* SrCa4La3 [Im-3m]: DFT-PBE formation energy 0.07 eV per atom
* HfNiGe2 [Pmn21]: PET-OMat-S (machine-learned potential) formation energy -0.36 eV per atom
* Sn2CGe [R3m]: revPBE (remark: doubtful: it includes the strain energy of another functional's geometry) formation energy 0.66 eV per atom
* W2S3Se [Pm], nanosheet, 1-layer: PET-OMat-S+D3(BJ) (machine-learned potential) formation energy -0.76 eV per atom